DFT results

| Formula | Space group | System | Functional | Result |
|---|---|---|---|---|
| Sr2Au | Fm-3m | - | DFT-LDA | density of states within about 0.2 eV of the Fermi energy 0.989 states/eV per atom; average Fermi velocity 3.842 10⁵ m/s |
| YRu2Cu2C | P4/mmm | on the lattice of YRu2Zn2C | BLYP | density of states within about 0.2 eV of the Fermi energy 0.787 states/eV per atom |
| SbB3P2As2 | P3m1 | on the lattice of AlB3P2As2 | rMS-RPBEl | density of states within about 0.2 eV of the Fermi energy 0.326 states/eV per atom |
| ScTaAg | P4/nmm | - | DFT (PBEsol) | density of states within about 0.2 eV of the Fermi energy 0.790 states/eV per atom; Voigt–Reuss–Hill shear modulus 48.92 GPa; isotropic Young's modulus in the Voigt–Reuss–Hill (VRH) scheme 128.0 GPa; C11 148.2 GPa; C12 86.18 GPa; C13 91.81 GPa |
| CoAl2 | Fm-3m | - | r2SCAN+rVV10 | density of states within about 0.2 eV of the Fermi energy 0.601 states/eV per atom; average Fermi velocity 5.898 10⁵ m/s |
| PtGe2 | Pnnm | - | r2SCAN meta-GGA | density of states within about 0.2 eV of the Fermi energy 0.349 states/eV per atom |
| ordered In0.75Ga0.25P0.25Sb0.75 | R3m | P = 0.5 GPa | OFR2 | density of states within about 0.2 eV of the Fermi energy 0.037 states/eV per atom |
| Au2SnSb | R-3m | +1.5% biaxial strain in the (11-20) plane | DFT-LDA | density of states within about 0.2 eV of the Fermi energy 0.449 states/eV per atom; average Fermi velocity 10.15 10⁵ m/s; total energy per atom referenced to zero strain 2.857 meV atom⁻¹; average in-plane stress (tensile positive) 1.449 GPa |